When orthorhombic GaNiV$_4$(100) [Cmmm] (film 7.8 angstroms in thickness) is calculated with DFT (PBEsol), the work function is 4.58 eV.
We ran DFT (r2SCAN) on Sc-site Zr (3-fold site) in hexagonal InN$_3$Sc$_4$ [P6$_3$/mmc] (1 of 24 replaced) and found that its density of states within about 0.4 eV of the Fermi level is 0.252 states/eV per atom.
We ran DFT (r2SCAN) on the (010) surface of Ti2W [P21/m] (4.5 Å film) and found that its density of states within about 0.2 eV of the Fermi level is 1.460 states/eV per atom.
We ran N12 on tetragonal AsCuZr$_4$(101) [P4/mcc] (film 6.2 angstroms in thickness) and found that its density of states within about 0.2 eV of the Fermi level is 1.332 states/eV per atom.
When a neutral B antisite on the Al site (site 1 of 2) in monoclinic Al$_2$B$_3$GaN$_6$ [Pm] (24-atom simulation cell, with respect to the elemental phases) is calculated with DFT (r2SCAN), the defect formation energy is 1.17 eV.
When delta-Pd2Al3 [P-3m1] is calculated with optB88-vdW, the density of states within about 0.4 eV of the Fermi level is 0.241 states/eV per atom.
When the (10-10) surface of In4PAs3 [R-3m] (3.4 Å film) is calculated with DFT (PBEsol) (remark: doubtful), the density of states within about 0.2 eV of the Fermi level is 0.429 states/eV per atom.
We ran HISS on the (010) surface of CuBSSe [Cc] (3.6 Å film) and found that its calculated smallest direct gap is 3.290 eV.
When Ga substituting for Pb (site 1 of 2) in Pb2HfSnO6 [R3] (1 in 6) is calculated with vdW-DF-cx, the net spin moment of the cell is 1 μB and the largest spin moment on one atom is 0.576 μB.
We ran DFT (r2SCAN) on triclinic C$_2$OZr$_4$ [P-1] and found that its density of states within about 0.4 eV of the Fermi level is 0.321 states/eV per atom.
When monoclinic CdGeO$_3$ [C2/c] is calculated with r2SCAN+D3(BJ) (remark: doubtful: it includes the strain energy of another functional's geometry), the energy of formation is -1.66 eV per atom.
We ran TM on Ni-site Co (12-fold site) in monoclinic Cu$_6$LaNi$_6$ [C2/m] (1 of 12 replaced) (remark: doubtful) and found that its net spin moment of the cell is 2.119 μB.